DFT results

We ran transition-state theory on optB88-vdW//r²SCAN+rVV10 on 1,3-diisopropylimidazol-2-ylidene adsorbed on bare Ru(0001) (1.01 nm² cell, gas at 10 Pa) (remark: not checked against measurements; crowded by its periodic images) and found that its log10 of the equilibrium fractional coverage by the intact molecule, ignoring reactions (250 °C) is 0.0.

We ran transition-state theory on HSE06-D3(BJ)//r²SCAN+rVV10 on MoO2Cl2 adsorbed on a full inhibitor layer of CF3C2H4SH (bound by CF3C2H4SH + NH2* → C3H4SF3* + NH3; 3.4 per nm²), less one molecule per cell, on amorphous Si3N4 surface with 4.3 NH2 nm⁻² and 4.3 NH nm⁻² (1.16 nm² periodic slab, gas held at 10 Pa) (remark: not checked against measurements; one patch of a glass that a learned potential made; the reference layer relaxed to a lower form; the slab has a lower form; with estimated vibrations) and found that its log10 of the equilibrium fractional coverage by the intact molecule, ignoring reactions (400 °C) is -7.1.